[r²SCAN+U] CsPu3O9 in P-1, triclinic: width of the fully spin-polarized energy window below the VBM = 0.66 eV, opposite-spin CBM relative to the overall CBM = 0.74 eV
[r²SCAN+U] TlNiAlF6 in P312: width of the fully spin-polarized energy window below the VBM = 0.19 eV, opposite-spin CBM relative to the overall CBM = 0.58 eV
[r²SCAN+rVV10] K2FeGeTe4 in I-42m, tetragonal: width of the fully spin-polarized energy window below the VBM = 0.32 eV, opposite-spin CBM relative to the overall CBM = 0.25 eV
[r²SCAN+rVV10] RbCdRuBr6 in C2, monoclinic: width of the fully spin-polarized energy window below the VBM = 0.33 eV, opposite-spin CBM relative to the overall CBM = 1.03 eV
[r²SCAN+U] MnSbPoO6 in Cc, monoclinic: width of the fully spin-polarized energy window below the VBM = 0.80 eV, opposite-spin CBM relative to the overall CBM = 0.96 eV
[r²SCAN+U] Mg4W2O9 in C2/c, monoclinic: width of the fully spin-polarized energy window below the VBM = 2.67 eV, opposite-spin CBM relative to the overall CBM = 0.40 eV
[r²SCAN+rVV10] Tl2Pu2HfSe6 in C2/m, monoclinic: width of the fully spin-polarized energy window below the VBM = 0.61 eV, opposite-spin CBM relative to the overall CBM = 0.71 eV
[r²SCAN+U] CoAm2(SO4)2(TeO3)2 in P-1, triclinic: width of the fully spin-polarized energy window below the VBM = 1.04 eV, opposite-spin CBM relative to the overall CBM = 2.38 eV
[r²SCAN] Bi16O25 in I-42m: width of the fully spin-polarized energy window below the VBM = 0.12 eV, opposite-spin CBM relative to the overall CBM = 1.41 eV
[r²SCAN+U] CaCr2O4 spinel: width of the fully spin-polarized energy window below the VBM = 1.56 eV, opposite-spin CBM relative to the overall CBM = 0.07 eV
[r²SCAN+U] Na2Ti3Cl8 in C2/m, monoclinic: width of the fully spin-polarized energy window below the VBM = 0.10 eV, opposite-spin CBM relative to the overall CBM = 0.07 eV
[r²SCAN+U] CsNaPuCl6 in P-31c: width of the fully spin-polarized energy window below the VBM = 0.43 eV, opposite-spin CBM relative to the overall CBM = 1.06 eV
[r²SCAN+U] Mg2V3O8 in P63mc, hexagonal: width of the fully spin-polarized energy window below the VBM = 1.66 eV, opposite-spin CBM relative to the overall CBM = 0.63 eV
[r²SCAN+rVV10] C16H24N2NiO14S2 in P-1, triclinic: width of the fully spin-polarized energy window below the VBM = 0.00 eV, opposite-spin CBM relative to the overall CBM = 0.00 eV
[r²SCAN] NaCaCuF6 in P-31c, trigonal: width of the fully spin-polarized energy window below the VBM = 0.37 eV, opposite-spin CBM relative to the overall CBM = 5.11 eV
[r²SCAN+U] Tutton's salt Cs2Fe(SO4)2·6H2O: width of the fully spin-polarized energy window below the VBM = 1.48 eV, opposite-spin CBM relative to the overall CBM = 0.09 eV
[r²SCAN+U] Tl6PuBr8 in P-31m, trigonal: width of the fully spin-polarized energy window below the VBM = 3.11 eV, opposite-spin CBM relative to the overall CBM = 0.11 eV
[r²SCAN+rVV10] Cs3CeBi2S6 in C2/m, monoclinic: width of the fully spin-polarized energy window below the VBM = 1.63 eV, opposite-spin CBM relative to the overall CBM = 0.01 eV
[r²SCAN+U+rVV10] InCrSn2Cl8 in P-1, triclinic: width of the fully spin-polarized energy window below the VBM = 0.01 eV, opposite-spin CBM relative to the overall CBM = 1.05 eV
[r²SCAN+U] K2Ni3F8 in C2/m, monoclinic: width of the fully spin-polarized energy window below the VBM = 0.00 eV, opposite-spin CBM relative to the overall CBM = 0.33 eV
[r²SCAN] K2Am2Ti3O10 in Fmm2, orthorhombic: width of the fully spin-polarized energy window below the VBM = 1.47 eV, opposite-spin CBM relative to the overall CBM = 1.12 eV
[r²SCAN+rVV10] Cs2AmBr5 in Pnma, orthorhombic: width of the fully spin-polarized energy window below the VBM = 1.04 eV, opposite-spin CBM relative to the overall CBM = 2.55 eV
[r²SCAN+U] Rb3UCl7 in Cm, monoclinic: width of the fully spin-polarized energy window below the VBM = 0.41 eV, opposite-spin CBM relative to the overall CBM = 1.04 eV
[r²SCAN+U] Li5VO4F in Cc, monoclinic: width of the fully spin-polarized energy window below the VBM = 2.63 eV, opposite-spin CBM relative to the overall CBM = 0.73 eV
[r²SCAN+rVV10] C16H40CuN14 in I4/m, tetragonal: width of the fully spin-polarized energy window below the VBM = 0.62 eV, opposite-spin CBM relative to the overall CBM = 2.66 eV
[r²SCAN+U+rVV10] WTeCl9 in P-1, triclinic: width of the fully spin-polarized energy window below the VBM = 0.99 eV, opposite-spin CBM relative to the overall CBM = 0.51 eV
[r²SCAN+U+rVV10] CoW2Cl10 in Cc, monoclinic: width of the fully spin-polarized energy window below the VBM = 0.91 eV, opposite-spin CBM relative to the overall CBM = 0.73 eV
[r²SCAN+rVV10] C22H36MnN6O12 in P-1: width of the fully spin-polarized energy window below the VBM = 1.68 eV, opposite-spin CBM relative to the overall CBM = 0.02 eV
[r²SCAN] BaCe2MnS5 in I4/mcm, tetragonal: width of the fully spin-polarized energy window below the VBM = 0.87 eV, opposite-spin CBM relative to the overall CBM = 0.31 eV
[r²SCAN+rVV10] Cs2AgGdBr6 in Fm-3m, cubic: width of the fully spin-polarized energy window below the VBM = 0.05 eV, opposite-spin CBM relative to the overall CBM = 0.89 eV
[r²SCAN] YbCdTiSbO7 in Imma, orthorhombic: width of the fully spin-polarized energy window below the VBM = 0.43 eV, opposite-spin CBM relative to the overall CBM = 2.14 eV
[r²SCAN+U] CoBPO4(OH)2 in P3121, trigonal: width of the fully spin-polarized energy window below the VBM = 0.19 eV, opposite-spin CBM relative to the overall CBM = 1.35 eV